First-principles data

reaction Ir(CH2CHCHCH2)(Cp)* → Ir(CH2CHCCH2)(Cp)* + H* on Ir(111) precovered with 5.6 CO per nm², slab cell with a surface area of 1.61 nm² by optB88-vdW//rev-vdW-DF2 (remark: the same calculation in rev-vdW-DF2 missed its lab check on clean surfaces' barriers; the barrier may be too low, as DFT didn't follow the whole path; any barrier to entering the layer is left out; the saddle is mainly another motion than the bond's breaking) -> ETS relative to the gas-phase reactant -0.80 eV
elementary step H2O* → OH* + H* on EtCp-covered Mo(110) (2.3 EtCp nm⁻²), slab cell with a surface area of 1.75 nm² by r2SCAN+rVV10//rev-vdW-DF2 (remark: the same calculation in rev-vdW-DF2 missed its lab check on clean surfaces' barriers; any barrier to entering the layer is left out) -> ETS relative to the gas-phase reactant -0.26 eV
dissociation of adsorbed AlCl3 into adsorbed AlCl2 and Cl on CO-precovered Al/Ni-terminated NiAl(110) (8.5 CO/nm²), slab cell with a surface area of 0.94 nm² by r2SCAN+rVV10//rev-vdW-DF2 (remark: the same calculation in rev-vdW-DF2 missed its lab check on clean surfaces' barriers; the barrier may be too high, as the path starts above the reactants' lowest state; the saddle has no imaginary mode on a rigid slab; any barrier to entering the layer is left out) -> ETS relative to the gas-phase reactant -0.26 eV
the reaction (CH3)3CNH2* → CH3C(CH2)(CH3)NH2* + H* on Ru(0001) precovered with 2.5 acac per nm², 1.59 nm² cell, acac: acetylacetonate by r2SCAN+rVV10//rev-vdW-DF2 (remark: the same calculation in rev-vdW-DF2 missed its lab check on clean surfaces' barriers; any barrier to entering the layer is left out) -> ETS relative to the gas-phase reactant -0.56 eV
surface reaction SiH3Cl* → SiH3* + Cl* over IrSi(011), Si-terminated, axes b < a < c, with a preadsorbed Ir density of 19.1 per nm², slab cell with a surface area of 1.57 nm² by r2SCAN+rVV10//rev-vdW-DF2 (remark: the same calculation in rev-vdW-DF2 missed its lab check on clean surfaces' barriers; the path may rise further; only an estimate, as no saddle converged; a reactant or product has no intact minimum; further bonds break past the saddle) -> ETS relative to the gas-phase reactant -0.55 eV
the reaction SiHCl3* → SiCl3* + H* on Si-terminated Mo3Si(110) precovered with 14.8 F per nm², 1.35 nm² cell by rev-vdW-DF2 (remark: this method missed its lab check on clean surfaces' barriers; the layer has a lower arrangement that the search missed; the surface itself rearranges; counts from the reactant's rearranged layer; the top may be too high, as its layer is in a higher form than the reactant's; may include a further rebuilding of the surface; the barrier may be too low, as DFT didn't follow the whole path) -> ETS relative to the gas-phase reactant 1.12 eV
reaction ScCp3* → Sc(cyclo[CCHCHCHCH])Cp2* + H* on Al/Sc-terminated Al3Sc(111) precovered with 3.4 C2H5 per nm², slab cell with a surface area of 2.03 nm² by rev-vdW-DF2 (remark: this method missed its lab check on clean surfaces' barriers; the surface itself rearranges; the layer rearranges into a higher form than its reference, and a lower one may exist; any barrier to entering the layer is left out) -> ETS relative to the gas-phase reactant 0.06 eV
the reaction HCOOH* → CHOH* + O* on Rh(111) precovered with 1.9 (Cp) per nm², 1.57 nm² cell by rev-vdW-DF2 (remark: this method missed its lab check on clean surfaces' barriers; any barrier to entering the layer is left out) -> ETS relative to the gas-phase reactant 0.23 eV
reaction Al(acac)Cl2* → AlCl2* + acac* on Al/Cu-terminated θ-CuAl2(101), acac: acetylacetonate by RPBE//rev-vdW-DF2 (remark: DFT didn't follow the whole path; the top lies below the separated reactants or products) -> ETS relative to the gas-phase reactant 0.55 eV
SiHCl3* → SiHCl2* + Cl* on the Si-terminated C54 TiSi2(111) surface with 10.3 Cl/nm² preadsorbed, slab cell with a surface area of 1.36 nm² by rev-vdW-DF2 (remark: this method missed its lab check on clean surfaces' barriers; the layer has a lower arrangement that the search missed; the surface itself rearranges; counts from the reactant's rearranged layer; the top may be too high, as its layer is in a higher form than the reactant's; may include a further rebuilding of the surface) -> ETS relative to the gas-phase reactant 1.86 eV
reaction SiHCl3* → SiHCl2* + Cl* on Si-terminated PtSi(011) (axes b < a < c) precovered with 15.8 Si per nm², slab cell with a surface area of 1.58 nm² by RPBE//rev-vdW-DF2 (remark: the search may have missed a lower arrangement of the layer; the saddle is mainly another motion than the bond's breaking) -> ETS relative to the gas-phase reactant 1.02 eV
surface reaction MoF6* → MoF5* + F* on silicon-terminated tetragonal MoSi2(112) precovered with 6.5 CH3/nm², slab cell with a surface area of 1.24 nm² by RPBE//rev-vdW-DF2 (remark: the layer has a lower arrangement that the search missed; the saddle has no imaginary mode on a rigid slab; the surface itself rearranges; the layer rearranges into a higher form than its reference, and a lower one may exist; may include a further rebuilding of the surface; any barrier to entering the layer is left out; the saddle is mainly another motion than the bond's breaking) -> ETS relative to the gas-phase reactant 0.71 eV